{"compound": "Ta3TiVC5", "space_group": "R3m", "method": "r²SCAN", "electronic DOS in a window of about ±0.4 eV centered on the Fermi energy [states/eV per atom]": 0.343}
{"compound": "NiCr2B2", "space_group": "P4/mbm", "system": "nitrogen incorporated on the boron sublattice, site fraction 1/16", "method": "HSE06", "electronic DOS in a window of about ±0.4 eV centered on the Fermi energy [states/eV per atom]": 0.456}
{"compound": "CoIrGe4", "space_group": "P4/mmm", "system": "platinum incorporated on the iridium sublattice, site fraction 1/4", "method": "r²SCAN", "electronic DOS in a window of about ±0.4 eV centered on the Fermi energy [states/eV per atom]": 0.350}
{"compound": "Pd2LaSrAs2", "space_group": "P-3m1", "system": "potassium incorporated on the strontium sublattice, site fraction 1/4", "method": "BLYP", "remark": "doubtful", "electronic DOS in a window of about ±0.4 eV centered on the Fermi energy [states/eV per atom]": 0.376}
{"compound": "ZnIr4La2Ge3", "space_group": "P-4m2", "system": "neutral hydrogen in an interstitial position, 30-atom simulation cell", "method": "r²SCAN+SOC", "electronic DOS in a window of about ±0.4 eV centered on the Fermi energy [states/eV per atom]": 0.485}
{"compound": "Zn9Ag2Ca", "space_group": "C2/m", "system": "neutral vacant zinc site (site 3 of 3), 36-atom simulation cell", "method": "r²SCAN", "remark": "doubtful: a label or description may not fit the structure that was computed", "electronic DOS in a window of about ±0.4 eV centered on the Fermi energy [states/eV per atom]": 0.252}
{"compound": "TaHf4Sb4", "space_group": "I4/m", "method": "LDA", "electronic DOS in a window of about ±0.4 eV centered on the Fermi energy [states/eV per atom]": 0.766}
{"compound": "CoW", "space_group": "P63/mmc", "system": "nickel incorporated on the cobalt sublattice, site fraction 1/18", "method": "HSE06", "electronic DOS in a window of about ±0.4 eV centered on the Fermi energy [states/eV per atom]": 0.556}
{"compound": "AlAu3Ba4", "space_group": "Pmm2", "method": "optPBE-vdW", "electronic DOS in a window of about ±0.4 eV centered on the Fermi energy [states/eV per atom]": 0.795}
{"compound": "GeSiC3", "space_group": "Cm", "method": "OFR2", "electronic DOS in a window of about ±0.4 eV centered on the Fermi energy [states/eV per atom]": 0.133}
{"compound": "Mo2Se3Te", "space_group": "Pm", "system": "neutral Se vacancy (site 1 of 3), 24-atom cell", "method": "r²SCAN", "electronic DOS in a window of about ±0.4 eV centered on the Fermi energy [states/eV per atom]": 0.343}
{"compound": "BiLa2O2", "space_group": "I4/mmm", "system": "gallium incorporated on the bismuth sublattice, site fraction 1/5", "method": "PBEsol", "electronic DOS in a window of about ±0.4 eV centered on the Fermi energy [states/eV per atom]": 0.293}